Calculated properties

A surface Hf atom (bonded to 5 O, and to F of the adsorbate; 1.4 Å below the adsorbate-free surface's top heavy atom) beside reacted WF6 (split into F5H2NW (with NH2 from the slab, on Hf and O) and F (on Hf)) on aminated monoclinic HfO2(001) with 3.8 × 10¹⁴ cm⁻² bridging NH2 and 3.8 × 10¹⁴ cm⁻² bridging OH (at a coverage of 0.95/nm²) was studied in r2SCAN+rVV10 (remark: the surface is metastable, as it has a lower form; other products may be lower), where its d_min(Hf–O) equals 1.95 Å, its maximum Hf–O bond length equals 2.18 Å and its Hf–F(ads) bond length equals 2.08 Å.